When CaAuAl [P-62m] is calculated with SOGGA, the atomic volume is 21 Å³ per atom.
We ran GGA-PBEsol on neutral V_Zr (13-fold site) in Zr6IrSb2 [P31m] (27-atom cell, from the pure elements) and found that its ΔEf is 2.9 eV.
When Br substituting for S (site 1 of 7) in In8SeS7 [Pm] (1 in 14) is calculated with HSE (remark: doubtful: it includes the strain energy of another functional's geometry), the substitution energy E_sub is 1.2 eV.
We ran DD-r²SCANH on neutral V_N (site 3 of 8) in Sc4InGa3N8 [P3m1] (48-atom cell) (remark: doubtful: the k-mesh, or the interpolation on it, may be too coarse) and found that its calculated maximum bandgap in the neighbourhood of the Fermi energy is 1.854 eV, its M_tot per cell is 0.500 μ_B and its largest atomic spin magnetic moment is 0.077 μ_B.
When the (110) surface of Ni5Si2 [Cccm] (10.0 Å film) is calculated with r²SCAN, the mean density of states in a window of roughly ±0.2 eV centred on EF is 0.677 states/eV per atom.
We ran GGA-PBEsol on the Cu2CdSiS4(100) surface [I-42m] (13.5 Å film) and found that its specific surface energy is 0.9 J/m².
When CuInTeS [Cc] is calculated with optPBE-vdW, the formation energy per atom is -0.4 eV per atom.
We ran rev-vdW-DF2 on Pt2Se3S [C2/m] and found that its atomic volume is 20 Å³ per atom.
We ran r²SCAN+SOC on In_Mg in MgScPt [P31m] (1 in 9) and found that its mean density of states in a window of roughly ±0.4 eV centred on EF is 0.670 states/eV per atom.
When the Mg6Ir2Ag(10-10) surface [P-3m1] (7.9 Å film) is calculated with r²SCAN+rVV10 (remark: doubtful: it includes the strain energy of another functional's geometry), the specific surface energy is 1.6 J/m².
When Pd substituting for Si in chalcopyrite CdSiAs2 [I-42d] (1 in 8) is calculated with GGA-PBEsol, the substitution energy E_sub is 1.4 eV.
We ran HSE on the LaRuPdSi2(100) surface [I-4m2] (10.3 Å film) and found that its work function Φ is 4.0 eV.
When the (001) surface of BiGaO3 [Pcca] (9.9 Å film) is calculated with r²SCAN+SOC, the valence band maximum below the vacuum level is 4.9 eV.
We ran r²SCAN on In5GaAs2Sb4 [Cm] and found that its formation energy per atom is -0.3 eV per atom.
When YFeSi [P4/nmm] is calculated with rev-vdW-DF2 (remark: doubtful: it includes the strain energy of another functional's geometry), the formation energy per atom is -0.7 eV per atom.
We ran GGA-PBEsol on NaSi3Ge3 [Cmc21] (remark: doubtful: the k-mesh, or the interpolation on it, may be too coarse) and found that its B0 is 52 GPa.
We ran r²SCAN on Tl_Ga in TaZn2Ga4 [I4/mmm] (1 in 16) and found that its unit cell dimension a is 5.573 Å, its c is 7.707 Å, its ⟨d⟩ from the doped site to its 10 NNs is 2.892 Å and its change in cell volume per atom is 2.318 %.
When Y2ScAlN4 [C2/m] is calculated with GGA-PBEsol, the formation energy per atom is -1.6 eV per atom.
We ran r²SCAN on SrAgZn [P-62m] and found that its atomic volume is 25 Å³ per atom.
When CsHgFCl2 [P21/m] is calculated with HSE, the calculated maximum bandgap in the neighbourhood of the Fermi energy is 4.063 eV and the calculated occupied-unoccupied gap is 4.063 eV.
When Ti substituting for Hf in a sheet of HfZrS2Te2 (1 in 6) is calculated with PET-OMat-S (machine-learned potential), the substitution energy E_sub is 0.6 eV.
We ran HISS on NdTiGe [P4/nmm] and found that its calculated energy gap is 0.0 eV.
We ran GGA-PBEsol on Ge substituting for Ga in CaPtPdGa2 [I-4m2] (1 in 10) and found that its substitution energy E_sub is 0.0 eV.
We ran SevenNet-l3i5 (machine-learned potential) on the In6P5As(100) surface [C2] (12.5 Å film) and found that its specific surface energy is 0.6 J/m².